Simulation summary

Q: What does PBEsol give for monoclinic Ru2GeSi in P2_1, No. 4?
A: The formation energy is -0.50 eV atom⁻¹.

Task: estimate the PBE+D3(BJ) result for trigonal AlGa2PAs2 in P3m1, No. 156 (remark: doubtful: it includes the strain energy of another functional's geometry).
Answer: formation energy -0.38 eV atom⁻¹

Q: What does PBE give for B2 MgAu in Pm-3m?
A: The formation energy is -0.63 eV atom⁻¹.

Q: What does PBE give for SrCaMg4 in P63mc?
A: The formation energy is -0.10 eV atom⁻¹.

Q: What does PET-OMat-S (machine-learned potential) give for CoPtNi2Si4 in Pm?
A: The formation energy is -0.54 eV atom⁻¹.

Task: estimate the WC result for monoclinic V4Li3NaO12 in C2, No. 5 (remark: doubtful: it includes the strain energy of another functional's geometry).
Answer: formation energy -2.32 eV atom⁻¹

Task: estimate the r2SCAN+rVV10 result for RuCoNi in P21/m (remark: doubtful: it includes the strain energy of another functional's geometry).
Answer: formation energy 0.18 eV atom⁻¹

Task: estimate the PET-OMAD-S (machine-learned potential) result for orthorhombic Cd3Nb2Sb2P2 in Cmm2, No. 35.
Answer: formation energy 0.05 eV atom⁻¹

Task: estimate the PBEsol result for Ca4ClF7 in P-43m.
Answer: formation energy -3.68 eV atom⁻¹

Task: estimate the r2SCAN result for rhombohedral Ti3Hf2CN4 in R-3m, No. 166.
Answer: formation energy -1.74 eV atom⁻¹

Q: What does PET-MAD-S 1.6 (machine-learned potential) give for rhombohedral YKS2 in R-3m, No. 166?
A: The formation energy is -2.24 eV atom⁻¹.

Task: estimate the LDA result for tetragonal WTiO4 in P-42_1m, No. 113.
Answer: formation energy -2.89 eV atom⁻¹

Q: What does PBEsol give for hexagonal germanium dioxide?
A: The formation energy is -1.68 eV atom⁻¹.
When it is measured, the formation enthalpy is -131.7 kcal/mol (quartz type).

Q: What does BLYP give for phenacite-type germanium nitride (remark: doubtful: it includes the strain energy of another functional's geometry)?
A: The formation energy is 0.15 eV atom⁻¹.
In experiments on Ge3N4 (phase not stated), the formation enthalpy is -15.1 kcal/mol (298 K).

Task: estimate the SevenNet-0 (machine-learned potential) result for rhombohedral SnHfZn2O6 in R3, No. 146.
Answer: formation energy -2.11 eV atom⁻¹

Q: What does r2SCAN give for monoclinic Ti2ZrHfGe2Si6 in C2, No. 5?
A: The formation energy is -0.45 eV atom⁻¹.